At the r²SCAN level, SiS (space group Cmc21) shows an electronic permittivity by r2SCAN of 7.28.
According to r²SCAN, LiNb3SbBr3Cl4 (space group P3m1) has an electronic permittivity by r2SCAN of 8.17.